According to rev-vdW-DF2+SOC, TaCo (Pm-3m) (on the lattice of VCo) has a net magnetization of 0.00 μ_B/atom.